r2SCAN+rVV10 with HSE06 band edges run on Ba5Sb4 (Cmce), C on Sb's site, site 8f at 0 0.11 0.61, in the growth that favours it most finished: formation energy (charge +1, Fermi level at VBM) = 4.26 eV, formation energy (charge 0, Fermi level at VBM) = 3.86 eV, formation energy (charge -1, Fermi level at VBM) = 4.32 eV
r2SCAN meta-GGA run on Ta₂Si (100) (No. 140), outermost layer Si, subsurface Ta finished: vacuum work function = 4.5 eV
r2SCAN meta-GGA run on lautite (CuAsS), dilute Al solute (remark: it replaces As) finished: enthalpy of dissolution per solute atom at saturation = 2.03 eV, volume change = -0.9 Å³ per solute atom
r2SCAN with HSE06 band edges run on LaSbO₄ (No. 14), F_O center, site 4e at 0.09 0.12 0.33, in the growth that favours it most finished: defect formation energy E^f for a mid-gap Fermi level = 0.20 eV
r2SCAN meta-GGA run on Si (Fd-3m), C migration by the vacancy mechanism, diamond-cubic, on Si's site, paired with a vacancy of Si, charge -1, unpaired electrons: 1 finished: migration barrier for 3D diffusion = 2.77 eV, highest solute-jump saddle-point energy Esp = 2.77 eV
r2SCAN with HSE06 band edges run on NaPr(SeO₄)₂ (No. 2), Zr_Pr center, in equilibrium with the phases into which the crystal would decompose finished: defect formation energy E^f for a mid-gap Fermi level = 1.91 eV
HSE06 hybrid DFT run on K2NaNiF6 (I4/mmm), (110) surface, ending in F over 2 K, from the bulk band edges finished: ionization potential = 7.3 eV
r2SCAN meta-GGA run on Mg₂B (101̄1) (No. 164), outermost layer Mg, subsurface Mg and B finished: surface energy per unit area = 1.2 J m-2
HSE06 hybrid DFT run on CrO₃ (100) (No. 40), outermost layer half a layer of CrO₂, subsurface O, from the bulk band edges finished: conduction band minimum below the vacuum level = 6.2 eV
r2SCAN meta-GGA run on Ba₃SrTa₂O₉ (0001) (No. 164), outermost layer half a layer of Sr, subsurface Ba finished: mean of the two principal surface stresses (tension positive) = 0.7 N/m
HSE06 hybrid DFT run on MgO (Fm-3m), Li on Mg's site next to interstitial H finished: transition level ε(0/-2) measured from the VBM = 5.61 eV, transition level ε(0/-2) measured down from the CBM = 0.93 eV
r2SCAN with HSE06 band edges run on β-TaON (P21/c), Er on Ta's site finished: N_unpaired (excluding 4f, q = +4) = 0.00, N_unpaired (excluding 4f, q = +1) = 1, N_unpaired (excluding 4f, q = 0) = 0.00, N_unpaired (excluding 4f, q = -2) = 0.00
r2SCAN+rVV10 with HSE06 band edges run on LaPS₄ (No. 142), Hf_La center, site 8a at 0 0.25 0.38, in the growth that favours it most (remark: further charges may be stable) finished: formation energy (charge +1, Fermi level at VBM) = -0.62 eV, formation energy (charge 0, Fermi level at VBM) = 2.01 eV, formation energy (charge -1, Fermi level at VBM) = 4.47 eV
r2SCAN+rVV10 with HSE06 band edges run on RbSb₂ (No. 12), Hᵢ center, in the growth that favours it most finished: defect formation energy E^f for a mid-gap Fermi level = 1.54 eV
HSE06 hybrid DFT run on Ca₂NbMoO₆ (100) (No. 12), outermost layer Ca₂O₂, subsurface 2 O, from the bulk band edges finished: ionization potential = 2.8 eV
r2SCAN meta-GGA run on La₃Ni₄Ga₂ (100) (No. 12), outermost layer half a layer of La, subsurface Ni finished: vacuum work function = 2.5 eV
r2SCAN with HSE06 band edges run on Mg₄TiN₄ (No. 2), V_Ti center finished: transition level ε(+4/+2) measured from the VBM = 0.96 eV, transition level ε(+4/+2) measured down from the CBM = 1.82 eV, transition level ε(+2/+1) measured from the VBM = 1.26 eV, transition level ε(+2/+1) measured down from the CBM = 1.52 eV
r2SCAN with HSE06 band edges run on Mg₂HgS₃ (No. 43), Pm_Hg center (remark: further charges may be stable; 4f levels left out) finished: transition level ε(+1/-1) measured from the VBM = 2.63 eV, transition level ε(+1/-1) measured down from the CBM = 0.12 eV
r2SCAN meta-GGA run on Ba6Ga5N (R-3c), (0001) surface, ending in half a plane of N over Ga finished: mean of the two principal surface stresses (tension positive) = -0.1 N/m
r2SCAN+rVV10 run on C₁₂H₁₂HoNaO₁₂ (001) (No. 20), outermost layer 2 H (out of CH₂), subsurface O, O, O, C (out of CH₂) and H finished: surface energy per unit area = 0.5 J m-2
r2SCAN meta-GGA run on Mn₂Fe(CN)₆ (101̄1) (No. 162), outermost layer half a layer of N, subsurface C, half a layer of N and MnC finished: ESS − EV (filled surface states) = 0.45 eV, E_CBM − ESS (lowest unoccupied surface state) = 0.19 eV, mean of the two principal surface stresses (tension positive) = 0.4 N/m
r2SCAN meta-GGA run on B2 ScAl (Pm-3m), dilute Co solute (remark: it replaces Al) finished: enthalpy of dissolution per solute atom at saturation = -0.03 eV, volume change = -4.5 Å³ per solute atom, impurity magnetic moment = 1.8 Bohr magnetons
r2SCAN+rVV10 run on HgCdSe₂ (010) (No. 31), outermost layer half a layer of HgSe, subsurface HgSe, from the bulk band edges finished: ionization potential = 5.7 eV
r2SCAN+rVV10 with HSE06 band edges run on GeSb₂Te₄ (No. 160), Teᵢ center, in the growth that favours it most (remark: further charges may be stable) finished: formation energy (charge +2, Fermi level at VBM) = 1.79 eV, formation energy (charge +1, Fermi level at VBM) = 1.70 eV, formation energy (charge 0, Fermi level at VBM) = 1.61 eV, formation energy (charge -2, Fermi level at VBM) = 1.68 eV
r2SCAN+rVV10 with HSE06 band edges run on pyrite-type MgTe2 (Pa-3), Se on Te's site finished: transition level ε(0/-1) measured from the VBM = 1.53 eV, transition level ε(0/-1) measured down from the CBM = 0.28 eV
PBE0 run on hexagonal La₂O₃ (No. 164), Hᵢ-Sr_La finished: association energy (energy cost of separating the pair) for (Sr_La-Hᵢ)⁰ formed from Sr_La⁻¹ + Hᵢ⁺¹ = 0.27 eV, association energy (energy cost of separating the pair) for (Sr_La-Hᵢ)⁻² formed from Sr_La⁻¹ + Hᵢ⁻¹ = -0.08 eV
r2SCAN meta-GGA run on Ho₆Ni₂Sn (011) (No. 71), outermost layer Sn, subsurface Ho and, on the other side, outermost layer Ho, subsurface Ni finished: surface energy averaged over both terminations = 1.19 J m-2, mean direction-averaged surface stress (tensile positive) = 1.1 N/m
r2SCAN+rVV10 run on Cu₂MgSiTe₄ (101) (No. 121), outermost layer half a layer of Mg, subsurface Te, from the bulk band edges finished: conduction band minimum below the vacuum level = 4.1 eV
r2SCAN+rVV10 with HSE06 band edges run on MgZnSe₂ (No. 31), Se_Zn center finished: ZPL (h⁺ capture at q = -1) = 1.89 eV, reorganization energy for hole capture by the q = -1 defect = 0.94 eV, ⟨ħω⟩ (h⁺ capture, initial q = -1) = 15 meV, lower-bound Huang-Rhys factor for capture of a hole by the defect with charge -1 = 63.9, classical nonradiative hole-trapping barrier (defect charge -1 before capture) = 0.24 eV, Eem (radiative h⁺ capture, initial charge -1) = 0.95 eV
r2SCAN with HSE06 band edges run on Zr₂N₂Se (No. 194), C_N center finished: unpaired electron count at charge +3 = 0.00, unpaired electron count at charge +2 = 1, unpaired electron count at charge +1 = 0.00, unpaired electron count at charge 0 = 1, unpaired electron count at charge -1 = 0.00
r2SCAN meta-GGA run on tungstenite (WS₂) (No. 194), V_S-Nb_W finished: ΔE relative to the closest pair (lowest found, q = -1, d = 3.96 Å) = 0.04 eV, ΔE relative to the closest pair (lowest found, q = -1, d = 4.6 Å) = 0.08 eV, ΔE relative to the closest pair (lowest found, q = -1, d = 5.06 Å) = 0.03 eV
HSE06 hybrid DFT run on Sr₂ZnSbP (No. 11), V_P center (remark: further charges may be stable) finished: transition level ε(+1/0) measured from the VBM = 0.96 eV, transition level ε(+1/0) measured down from the CBM = 0.03 eV